Computed values

With SevenNet-l3i5 (machine-learned potential), we obtain for AuLiO4Sr2 in P4/mmm a bulk modulus of 78 GPa. Calculations on CoCs5O2Se in P4/mmm with MACE-MPA-0 (machine-learned potential) yield a bulk modulus of 18 GPa. With MACE-MPA-0 (machine-learned potential), we obtain for Co2Ga4Sc in R-3m (on the lattice of ScIr2Ga4) a bulk modulus of 62 GPa. With DFT-PBEsol, we obtain for Ag4Ba2Ge3In in P-4m2 a bulk modulus of 64 GPa.